Calculated properties

r2SCAN + Boltzmann transport with a constant relaxation time run on Cu2HfIn (Fm-3m), r2SCAN structure (remark: this method missed its lab check on Hall coefficients for a constant mean free path) finished: weak-field ordinary Hall coefficient at 295 K = -2.44 ×10⁻¹⁰ m³/C
r2SCAN + Boltzmann transport with a constant mean free path run on TiAs (#194), after r2SCAN structural relaxation (remark: this method missed its lab check; the bands' parts of the mean Hall coefficient nearly cancel, so unequal scattering could change even its sign) finished: ordinary R_H at 295 K (H ∥ a, low-field limit, negative if electron-like) = -1.60 ×10⁻¹⁰ m³/C, initial slope dρ_H/dB of the ordinary Hall resistivity at 295 K for B ∥ c (negative if electron-like) = -3.02 ×10⁻¹⁰ m³/C, low-field ordinary Hall constant at 295 K, averaged over field directions (positive if hole-like) = -2.08 ×10⁻¹⁰ m³/C
LAK + Boltzmann transport with a constant relaxation time run on cubic perovskite BaNbO3, after r2SCAN structural relaxation (remark: the same calculation in r2SCAN missed its lab check on Hall coefficients for a constant mean free path) finished: weak-field ordinary Hall coefficient at 295 K = -3.19 ×10⁻¹⁰ m³/C
HSE06 + Boltzmann transport with a constant relaxation time run on RuSn2 (#140), after r2SCAN structural relaxation (remark: the same calculation in r2SCAN missed its lab check on Hall coefficients for a constant mean free path; a component's sign depends on the scattering that is assumed) finished: ordinary R_H at 295 K (H ∥ a, low-field limit, negative if electron-like) = 1.75 ×10⁻¹⁰ m³/C, initial slope dρ_H/dB of the ordinary Hall resistivity at 295 K for B ∥ c (negative if electron-like) = 0.864 ×10⁻¹⁰ m³/C, low-field ordinary Hall constant at 295 K, averaged over field directions (positive if hole-like) = 1.46 ×10⁻¹⁰ m³/C
PBEsol + Boltzmann transport with a constant mean free path run on Zr5GaSn3 (#193), after r2SCAN structural relaxation (remark: the same calculation in r2SCAN missed its lab check; the mean Hall coefficient's sign depends on the scattering that is assumed; may not be converged; so anisotropic that a polycrystal's value can lie far from the mean) finished: ordinary R_H at 295 K (H ∥ a, low-field limit, negative if electron-like) = -0.547 ×10⁻¹⁰ m³/C, initial slope dρ_H/dB of the ordinary Hall resistivity at 295 K for B ∥ c (negative if electron-like) = 4.32 ×10⁻¹⁰ m³/C, low-field ordinary Hall constant at 295 K, averaged over field directions (positive if hole-like) = 1.07 ×10⁻¹⁰ m³/C
r2SCAN+SOC + Boltzmann transport with a constant relaxation time run on Ba3Sn5 (#63), at the r2SCAN equilibrium geometry, lattice constants ordered b < a < c (remark: the same calculation in r2SCAN missed its lab check on Hall coefficients for a constant mean free path) finished: ordinary R_H at 295 K (H ∥ a, low-field limit, negative if electron-like) = 10.4 ×10⁻¹⁰ m³/C, ordinary Hall coefficient for B ∥ b and ω_cτ ≪ 1 at 295 K (R_H < 0 for electrons) = 16.1 ×10⁻¹⁰ m³/C, initial slope dρ_H/dB of the ordinary Hall resistivity at 295 K for B ∥ c (negative if electron-like) = -2.49 ×10⁻¹⁰ m³/C, low-field ordinary Hall constant at 295 K, averaged over field directions (positive if hole-like) = 7.99 ×10⁻¹⁰ m³/C
r2SCAN + Boltzmann transport with a constant relaxation time run on SrCuP (#194), after r2SCAN structural relaxation (remark: this method missed its lab check on Hall coefficients for a constant mean free path; its Fermi surface is small, so slight doping could change this greatly; it has a gap, or nearly one, in some functional, so may be no metal; the mean Hall coefficient's sign depends on the scattering that is assumed; so anisotropic that a polycrystal's value can lie far from the mean) finished: ordinary R_H at 295 K (H ∥ a, low-field limit, negative if electron-like) = 298 ×10⁻¹⁰ m³/C, initial slope dρ_H/dB of the ordinary Hall resistivity at 295 K for B ∥ c (negative if electron-like) = 622 ×10⁻¹⁰ m³/C, low-field ordinary Hall constant at 295 K, averaged over field directions (positive if hole-like) = 406 ×10⁻¹⁰ m³/C
r2SCAN + Boltzmann transport with a constant mean free path run on theta-CuGa2, after r2SCAN structural relaxation (remark: this method missed its lab check; a component's sign depends on the scattering that is assumed; the bands' parts of the mean Hall coefficient nearly cancel, so unequal scattering could change even its sign) finished: ordinary R_H at 295 K (H ∥ a, low-field limit, negative if electron-like) = -0.479 ×10⁻¹⁰ m³/C, initial slope dρ_H/dB of the ordinary Hall resistivity at 295 K for B ∥ c (negative if electron-like) = 0.607 ×10⁻¹⁰ m³/C, low-field ordinary Hall constant at 295 K, averaged over field directions (positive if hole-like) = -0.117 ×10⁻¹⁰ m³/C
r2SCAN+SOC + Boltzmann transport with a constant relaxation time run on ScPdSi (Pnma), r2SCAN structure, axes b < a < c (remark: the same calculation in r2SCAN missed its lab check on Hall coefficients for a constant mean free path; so anisotropic that a polycrystal's value can lie far from the mean) finished: ordinary R_H at 295 K (H ∥ a, low-field limit, negative if electron-like) = 5.28 ×10⁻¹⁰ m³/C, ordinary Hall coefficient for B ∥ b and ω_cτ ≪ 1 at 295 K (R_H < 0 for electrons) = 3.01 ×10⁻¹⁰ m³/C, initial slope dρ_H/dB of the ordinary Hall resistivity at 295 K for B ∥ c (negative if electron-like) = 4.68 ×10⁻¹⁰ m³/C, low-field ordinary Hall constant at 295 K, averaged over field directions (positive if hole-like) = 4.32 ×10⁻¹⁰ m³/C
r2SCAN + Boltzmann transport with a constant mean free path run on CaRu2P2 (#139), after r2SCAN structural relaxation (remark: this method missed its lab check; the bands' parts of the mean Hall coefficient nearly cancel, so unequal scattering could change even its sign) finished: ordinary R_H at 295 K (H ∥ a, low-field limit, negative if electron-like) = 2.30 ×10⁻¹⁰ m³/C, initial slope dρ_H/dB of the ordinary Hall resistivity at 295 K for B ∥ c (negative if electron-like) = -3.52 ×10⁻¹⁰ m³/C, low-field ordinary Hall constant at 295 K, averaged over field directions (positive if hole-like) = 0.359 ×10⁻¹⁰ m³/C
PBEsol + Boltzmann transport with a constant relaxation time run on BaAu2 (#191), after r2SCAN structural relaxation (remark: the same calculation in r2SCAN missed its lab check on Hall coefficients for a constant mean free path) finished: ordinary R_H at 295 K (H ∥ a, low-field limit, negative if electron-like) = -4.96 ×10⁻¹⁰ m³/C, initial slope dρ_H/dB of the ordinary Hall resistivity at 295 K for B ∥ c (negative if electron-like) = -2.78 ×10⁻¹⁰ m³/C, low-field ordinary Hall constant at 295 K, averaged over field directions (positive if hole-like) = -4.23 ×10⁻¹⁰ m³/C
r2SCAN+SOC + Boltzmann transport with a constant mean free path run on RhP3 (#204), after r2SCAN structural relaxation (remark: the same calculation in r2SCAN missed its lab check; its Fermi surface is small, so slight doping could change this greatly; the mean Hall coefficient's sign depends on the scattering that is assumed) finished: weak-field ordinary Hall coefficient at 295 K = -72.3 ×10⁻¹⁰ m³/C
PBEsol + Boltzmann transport with a constant mean free path run on fluorite-type PtIn2, after r2SCAN structural relaxation (remark: the same calculation in r2SCAN missed its lab check) finished: weak-field ordinary Hall coefficient at 295 K = 0.638 ×10⁻¹⁰ m³/C
LAK + Boltzmann transport with a constant mean free path run on marcasite-type CoSb2, r²SCAN geometry, c < a < b setting (remark: the same calculation in r2SCAN missed its lab check; a component's sign depends on the scattering that is assumed; so anisotropic that a polycrystal's value can lie far from the mean) finished: ordinary R_H at 295 K (H ∥ a, low-field limit, negative if electron-like) = 1.08 ×10⁻¹⁰ m³/C, ordinary Hall coefficient for B ∥ b and ω_cτ ≪ 1 at 295 K (R_H < 0 for electrons) = 1.22 ×10⁻¹⁰ m³/C, initial slope dρ_H/dB of the ordinary Hall resistivity at 295 K for B ∥ c (negative if electron-like) = 22.6 ×10⁻¹⁰ m³/C, low-field ordinary Hall constant at 295 K, averaged over field directions (positive if hole-like) = 8.30 ×10⁻¹⁰ m³/C
LAK + Boltzmann transport with a constant relaxation time run on SrGaSn (P63/mmc), r2SCAN structure (remark: the same calculation in r2SCAN missed its lab check on Hall coefficients for a constant mean free path; so anisotropic that a polycrystal's value can lie far from the mean) finished: ordinary R_H at 295 K (H ∥ a, low-field limit, negative if electron-like) = -4.80 ×10⁻¹⁰ m³/C, initial slope dρ_H/dB of the ordinary Hall resistivity at 295 K for B ∥ c (negative if electron-like) = 13.9 ×10⁻¹⁰ m³/C, low-field ordinary Hall constant at 295 K, averaged over field directions (positive if hole-like) = 1.43 ×10⁻¹⁰ m³/C
r2SCAN + Boltzmann transport with a constant relaxation time run on CaZn11 (#141), after r2SCAN structural relaxation (remark: this method missed its lab check on Hall coefficients for a constant mean free path; the mean Hall coefficient's sign depends on the scattering that is assumed) finished: ordinary R_H at 295 K (H ∥ a, low-field limit, negative if electron-like) = -2.65 ×10⁻¹⁰ m³/C, initial slope dρ_H/dB of the ordinary Hall resistivity at 295 K for B ∥ c (negative if electron-like) = 0.209 ×10⁻¹⁰ m³/C, low-field ordinary Hall constant at 295 K, averaged over field directions (positive if hole-like) = -1.69 ×10⁻¹⁰ m³/C
LAK + Boltzmann transport with a constant mean free path run on TaBe12 (#139), after r2SCAN structural relaxation (remark: the same calculation in r2SCAN missed its lab check) finished: ordinary R_H at 295 K (H ∥ a, low-field limit, negative if electron-like) = 2.75 ×10⁻¹⁰ m³/C, initial slope dρ_H/dB of the ordinary Hall resistivity at 295 K for B ∥ c (negative if electron-like) = 2.78 ×10⁻¹⁰ m³/C, low-field ordinary Hall constant at 295 K, averaged over field directions (positive if hole-like) = 2.76 ×10⁻¹⁰ m³/C
LAK + Boltzmann transport with a constant mean free path run on La7Ni16 (I-42m), r2SCAN structure (remark: the same calculation in r2SCAN missed its lab check) finished: ordinary R_H at 295 K (H ∥ a, low-field limit, negative if electron-like) = 4.45 ×10⁻¹⁰ m³/C, initial slope dρ_H/dB of the ordinary Hall resistivity at 295 K for B ∥ c (negative if electron-like) = 5.24 ×10⁻¹⁰ m³/C, low-field ordinary Hall constant at 295 K, averaged over field directions (positive if hole-like) = 4.72 ×10⁻¹⁰ m³/C
HSE06 + Boltzmann transport with a constant relaxation time run on Li2BaSi (Pmmn), r2SCAN structure, axes a < c < b (remark: the same calculation in r2SCAN missed its lab check on Hall coefficients for a constant mean free path; its Fermi surface is small, so slight doping could change this greatly; the mean Hall coefficient's sign depends on the scattering that is assumed; so anisotropic that a polycrystal's value can lie far from the mean) finished: ordinary R_H at 295 K (H ∥ a, low-field limit, negative if electron-like) = -219 ×10⁻¹⁰ m³/C, ordinary Hall coefficient for B ∥ b and ω_cτ ≪ 1 at 295 K (R_H < 0 for electrons) = -288 ×10⁻¹⁰ m³/C, initial slope dρ_H/dB of the ordinary Hall resistivity at 295 K for B ∥ c (negative if electron-like) = 561 ×10⁻¹⁰ m³/C, low-field ordinary Hall constant at 295 K, averaged over field directions (positive if hole-like) = 18.0 ×10⁻¹⁰ m³/C
PBEsol + Boltzmann transport with a constant relaxation time run on Sn4As3 (R-3m), r2SCAN structure (remark: the same calculation in r2SCAN missed its lab check on Hall coefficients for a constant mean free path; without dispersion, so weakly bound layers or chains may lie too far apart; the mean Hall coefficient's sign depends on the scattering that is assumed) finished: ordinary R_H at 295 K (H ∥ a, low-field limit, negative if electron-like) = -1.83 ×10⁻¹⁰ m³/C, initial slope dρ_H/dB of the ordinary Hall resistivity at 295 K for B ∥ c (negative if electron-like) = -3.09 ×10⁻¹⁰ m³/C, low-field ordinary Hall constant at 295 K, averaged over field directions (positive if hole-like) = -2.25 ×10⁻¹⁰ m³/C
r2SCAN+SOC + Boltzmann transport with a constant relaxation time run on AuCu3-type ScGa3, after r2SCAN structural relaxation (remark: the same calculation in r2SCAN missed its lab check on Hall coefficients for a constant mean free path) finished: weak-field ordinary Hall coefficient at 295 K = -2.94 ×10⁻¹⁰ m³/C
LAK + Boltzmann transport with a constant mean free path run on CaZnGe (P63/mmc), r2SCAN structure (remark: the same calculation in r2SCAN missed its lab check; its Fermi surface is small, so slight doping could change this greatly; the mean Hall coefficient's sign depends on the scattering that is assumed) finished: ordinary R_H at 295 K (H ∥ a, low-field limit, negative if electron-like) = -130 ×10⁻¹⁰ m³/C, initial slope dρ_H/dB of the ordinary Hall resistivity at 295 K for B ∥ c (negative if electron-like) = 123 ×10⁻¹⁰ m³/C, low-field ordinary Hall constant at 295 K, averaged over field directions (positive if hole-like) = -45.8 ×10⁻¹⁰ m³/C
r2SCAN+SOC + Boltzmann transport with a constant mean free path run on Lu5Si3C (#193), after r2SCAN structural relaxation (remark: the same calculation in r2SCAN missed its lab check; a component's sign depends on the scattering that is assumed; so anisotropic that a polycrystal's value can lie far from the mean) finished: ordinary R_H at 295 K (H ∥ a, low-field limit, negative if electron-like) = 11.4 ×10⁻¹⁰ m³/C, initial slope dρ_H/dB of the ordinary Hall resistivity at 295 K for B ∥ c (negative if electron-like) = -6.55 ×10⁻¹⁰ m³/C, low-field ordinary Hall constant at 295 K, averaged over field directions (positive if hole-like) = 5.42 ×10⁻¹⁰ m³/C
LAK + Boltzmann transport with a constant relaxation time run on B2 ScIr (#221), after r2SCAN structural relaxation (remark: the same calculation in r2SCAN missed its lab check on Hall coefficients for a constant mean free path) finished: weak-field ordinary Hall coefficient at 295 K = 5.94 ×10⁻¹⁰ m³/C